1. non-crystalline In–Ga–Zn oxide with [In]:[Ga]:[Zn] = 1:3:6, Zn atom (neighbours O at 1.93, 1.98 and 2.04 Å; nearest metal Zn at 2.80 Å; 1.58 Å from the defect) at an O vacancy with one H 2.4 Å away (charge 0; as H on metal; the missing O was bonded to 1 Ga and 2 Zn; the metals nearest to the vacant site are Zn at 1.6 Å, Ga at 1.8 Å, Ga at 2.7 Å, Zn at 2.9 Å and Zn at 3.4 Å): r²SCAN (remark: not checked against measurements; a learned potential made the glass; the isotropic part lacks core polarization; this form is never the stable one in HSE06) isotropic ⁶⁷Zn hyperfine coupling 305 MHz, principal ⁶⁷Zn hyperfine value (smallest in size) 295 MHz, principal ⁶⁷Zn hyperfine value (middle in size) 295 MHz, principal ⁶⁷Zn hyperfine value (largest in size) 325 MHz
2. Al_Si near the SiO2/Al0.25Ga0.75N heterointerface on the polar faces, 1.9 Å into the amorphous SiO2 from interface 2, the N face, (000-1), of Al0.25Ga0.75N against SiO2, at a site bonded to 1 N + 3 O, Fermi level at the VBM of Al0.25Ga0.75N, against fcc Al and Si: HSE06 (remark: one site in one model; includes a wider rearrangement of the stack; a hybrid's energy for a metal is a doubtful reference; not checked against measurements) formation energy (charge +1) 0.24 eV
3. antipolar orthorhombic Pbca ZrO2 with cation fractions of 9.38% yttrium and 9.38% vanadium, stress-free, one quasi-random Zr26Y3V3O64 cell: HSE06 on r²SCAN+rVV10 geometries (remark: not checked against measurements; the polar phase is strongly distorted) highest filled level relative to the polar Pca21 phase's (aligned at the anions) 0.02 eV, lowest empty level relative to the polar Pca21 phase's (aligned at the anions) -0.42 eV
4. rhombohedral Bi2Te3 (R-3m), Ru substitutional on Bi (Ru_Bi): r²SCAN+rVV10 with HSE06 band edges (remark: a charge may not be stable; such peaks were too low in GaN; this method missed its lab check on levels) emission peak if radiative (electron capture at charge 0) 0.41 eV
5. F on O's site in a stack of monoclinic HfO2(001) between TiN(111) electrodes, 8.4 Å from the electrode's outer plane at interface 1, in the monoclinic HfO2, at a site bonded to 3 Hf, 6.3×10¹³ per cm²: r²SCAN (remark: one site in one model) number of Bader electrons that the electrode gains from the defect 0.01, length of the F atom's shortest bond, to Hf 2.160 Å, Bader charge of the F atom -0.81 e
6. diffusion of the Si vacancy along the coincidence interface of tetragonal MoSi2(110) with N-terminated WC-type TaN(0001), matched at 4:9 surface cells, rotated by 0.1°, TaN strained by 2.8% and 2.5%: r²SCAN (remark: this method missed its lab check; an idealized interface) migration barrier in the easiest direction minus the bulk's, plus the segregation energy -0.26 eV
7. BP (F-43m), in tension along [111], other stresses relaxed: r²SCAN transverse strain (perpendicular to the load and to [1-10], at 15% tensile strain) -0.6 %, transverse strain (perpendicular to the load and to [1-10], at 17.5% tensile strain) -0.6 %
8. CZr (Fm-3m), Zn diffusion by exchange with a vacancy, on Zr's site, paired with a vacancy of Zr: r²SCAN Bader charge of Zn (at the transition state) 0.61 e, magnetic moment of Zn (at the transition state) 0 μB, relaxation volume (at the transition state) 5.5 Å³, shortest Zn-C distance (at the transition state) 2.17 Å
9. in-plane P diffusion along the coincidence interface between Ir(111) and Si-terminated 3C-SiC(111), matched at 4:3 surface cells, rotated by 30°, SiC strained by 1.9% and 1.9%: PBEsol (remark: the same calculation in r2SCAN missed its lab check; an idealized interface) migration barrier of the pair of substitutional P and a vacancy on Ir sites (along [-101]) 1.93 eV, migration barrier of the pair of substitutional P and a vacancy on Ir sites (along [1-21]) 1.93 eV, migration barrier of the P interstitial or interstitialcy (along [-101]) 1.51 eV, migration barrier of the P interstitial or interstitialcy (along [1-21]) 1.51 eV
10. NiCl2(10-14), reaction Ni* + Cl* + Hacnac(g) → Ni(acnac)* + HCl(g) (acnac = 4-iminopent-2-en-2-olate) at a top Ni atom (originally bonded to 5 Cl), 1.44 nm² cell: ωB97M-V//r²SCAN+rVV10 (remark: not checked against measurements) reaction energy of the ligand's uptake 0.02 eV
11. dried amorphous SiO2, with strained, exposed Si and 1.4 free OH per nm², Al atom (in C2H6Al; bonded to 2 C, and to 2 O of the surface) of the adsorbed product of the step O-H* + AlMe3 → O-AlMe2* + CH4, coverage 0.69 per nm²: r²SCAN+rVV10 (remark: one small patch, and a learned potential made the glass; the surface is metastable, as it has a lower form; the product may have lower forms) shortest bond length Al-C 1.95 Å, longest bond length Al-C 1.96 Å, shortest bond length Al-O (to the surface) 1.74 Å, longest bond length Al-O (to the surface) 2.19 Å, height above the adsorbate-free surface's top heavy atom -0.9 Å
12. bare W(110), ordered monolayer of the carboxylic acid C12H25NO2 (R-COOH → RCOO* + ½ H2, R = 11-aminoundecyl), 3.54 molecules per nm², 1 per cell: rev-vdW-DF2 (remark: a carboxylate has bent over, and binds through its carbon too) number of gauche bonds in the tails 0 per cell, mean number of bonds to the surface 6 per molecule, mean bond length from the molecule's O to the surface's W 2.19 Å, mean bond length from the molecule's C to the surface's W 2.46 Å
13. bare Ge(100)-p(2×2), buckled-dimer reconstruction, reaction SiH2Cl2 → SiH2Cl* + Cl* (dissociative adsorption), 1.28 nm² cell: transition-state theory on r²SCAN+rVV10 (remark: this method missed its lab check on barriers; a barrierless path may exist) log10 of the rate constant of crossing the barrier in s⁻¹ (from the adsorbed state, 300 °C) 9.4, log10 of the rate constant of crossing the barrier in s⁻¹ (from the adsorbed state, 400 °C) 9.7
14. non-crystalline In–Ga–Zn oxide with [In]:[Ga]:[Zn] = 1:2:1, In atom (neighbours O at 2.13, 2.15, 2.16, 2.19, 2.20 and 2.26 Å; nearest metal Zn at 2.90 Å; 5.13 Å from the defect) at an O vacancy with one H 3.8 Å away (charge 0; as H on metal; the missing O was bonded to 1 In and 2 Ga; the metals nearest to the vacant site are In at 1.5 Å, Ga at 1.8 Å, Zn at 2.3 Å, Ga at 2.8 Å and Zn at 3.7 Å): r²SCAN (remark: a learned potential made the glass; this form is never the stable one in HSE06) net s spin on the atom (in its PAW sphere) 0.001 electrons, net p spin on the atom (in its PAW sphere) 0.001 electrons, net d spin on the atom (in its PAW sphere) 0.001 electrons
15. Nb(110) + 9.8 N/nm² (adsorbed on the bare surface), 0.92 nm² cell: r²SCAN+rVV10 (remark: a rebuilt layer, which a real surface needn't reach; from a provisional projection) mean ICOHP of the intact back bonds to Nb before the modification (lifted surface Nb bonded to 2 N of the added atoms) -2.14 eV, mean ICOHP of the intact back bonds to Nb after the modification (lifted surface Nb bonded to 2 N of the added atoms) -1.41 eV
16. otherwise hydrogen-terminated Si(110) surface, reaction I* + H* → HI(g) (recombinative desorption) at two bonded surface atoms (Si-I and Ge-H), 1.25 nm² cell: transition-state theory on HSE06-D3(BJ)//r²SCAN+rVV10 with a CCSD(T) cluster correction (remark: r2SCAN+rVV10 missed its lab check on barriers; the products lie above the transition state; the saddle may be that of another motion) log10 of the rate constant of crossing the barrier in s⁻¹ (400 °C) -6.4, log10 of the rate constant of crossing the barrier in s⁻¹ (600 °C) -1.8, log10 of the rate constant of crossing the barrier in s⁻¹ (800 °C) 1.0, log10 of the rate constant of crossing the barrier in s⁻¹ (1000 °C) 2.9
17. O vacancy with added F near the amorphous ZrO2/amorphous Al2O3 interface, 0.1 Å into the amorphous Al2O3 from interface 1: r²SCAN (remark: one site in one model; one charge is only metastable; the glass itself may hold the carrier; the same calculation in HSE06 missed its lab check) transition level above valence band of amorphous ZrO2 (+2/+1) -0.10 eV
18. reaction Si2H6* → SiH3SiH2* + H* on Ni/Si-terminated NiSi(111) with 1.9 dmap (1-dimethylamino-2-propoxide) per nm² preadsorbed, 1.54 nm² cell, dmap: 1-dimethylamino-2-propoxide: harmonic transition-state theory on optB88-vdW//rev-vdW-DF2 (remark: the same calculation in rev-vdW-DF2 missed its lab check on clean surfaces' barriers; an adsorbed state may be short-lived; the layer has a lower arrangement that the search missed; the surface itself rearranges) log10 of the forward rate constant in s⁻¹ (200 °C) 12.5, log10 of the forward rate constant in s⁻¹ (300 °C) 12.6, log10 of the forward rate constant in s⁻¹ (400 °C) 12.7
19. gaseous disilazane: binary-encounter-Bethe (BEB) theory on G0W0 levels//ωB97X-D3(BJ) (remark: not checked against measurements) electron energy at the peak of the ionization cross section 65 eV
20. Ru-site Zr in amorphous Ru50Zr50, mean over sites: PBEsol on r²SCAN geometries (remark: not checked against measurements; a learned potential made the glass) substitution energy (against bulk Zr and bulk Ru) 0.73 eV
21. wurtzite AlN (P63mc), Zr-vacancy pair (Zr_Al–Vac_N), charge 0, spin 1, about Cs symmetry, nucleus: Al with 4 N at 1.88 to 1.90 Å, 3.31 Å from the atom with the most spin, mean of 2 alike: HSE06 (remark: the sign means little, as η is near 1) quadrupole coupling eQVzz/h of ²⁷Al -1.70 MHz, field-gradient asymmetry η 0.93
22. cubic AlAs, Be-vacancy pair (Be_Al–Vac_As), charge 0, C3v symmetry: r²SCAN mean distance from Be to 3 As neighbours (for the defect's Be, 64-site cell, one k-point) 2.219 Å, net spin moment 0 μB
23. peracetic acid oxidation of the Si-H bond of SiH(OH)2-H in water, 3 further explicit waters, etchant at 1 mol/L, multistep oxidation: DLPNO-CCSD(T)/CBS//B3LYP-D4 plus ωB97M-V/SMD solvation (remark: this method missed its lab check; the change with temperature is unreliable) log10 of the Eyring rate per bond in s⁻¹ (80 °C, 1 mol/L of etchant) -3.1
24. hydrogenated amorphous silicon (a-Si:H) containing 10% hydrogen (H12Si108 supercell), one Kr atom, at one cell's lowest site, centred 2.57 Å from the nearest atom of the undisturbed glass, closest contact Kr to H 2.68 Å: rev-vdW-DF2 on r²SCAN+rVV10 geometries (remark: not checked against measurements; a learned potential made the glass) solution energy (from the free gas, negative if bound) -0.25 eV